r²SCAN gives CsMgH3 (space group R-3m) (T/K = 300) a κ_L along a in a single 100 nm grain of 2.6 W/(m·K), a single-grain lattice thermal conductivity κ_l (b axis, 100 nm grain) of 2.6 W/(m·K) and a grain-interior phonon thermal conductivity parallel to c at 100 nm grain size of 2.5 W/(m·K).
r²SCAN gives SnTaO3 (space group C2) (at 600 K) a κ_L along a in a single 100 nm grain of 1.8 W/(m·K), a single-grain lattice thermal conductivity κ_l (b axis, 100 nm grain) of 1.7 W/(m·K) and a grain-interior phonon thermal conductivity parallel to c at 100 nm grain size of 1.1 W/(m·K).
r²SCAN gives SrRuN3 (space group P2/m) (T/K = 600) (remark: metallic, and in good metals electrons carry most of the heat; the lattice part leaves out scattering by electrons, so may be too high) a κ_L along a in a single 100 nm grain of 1.9 W/(m·K), a single-grain lattice thermal conductivity κ_l (b axis, 100 nm grain) of 0.92 W/(m·K) and a grain-interior phonon thermal conductivity parallel to c at 100 nm grain size of 1.8 W/(m·K).
r²SCAN gives AuRhS2 (space group R-3m) (at 300 K) a κ_L along a in a single 100 nm grain of 14 W/(m·K), a single-grain lattice thermal conductivity κ_l (b axis, 100 nm grain) of 14 W/(m·K) and a grain-interior phonon thermal conductivity parallel to c at 100 nm grain size of 12 W/(m·K).